formula, functional, K0 [GPa], measured
cubic lead hafnium oxide, MACE-MPA-0 (machine-learned potential), 172, "PbHfO3 (orthorhombic perovskite, Pbam): bulk modulus 142 GPa"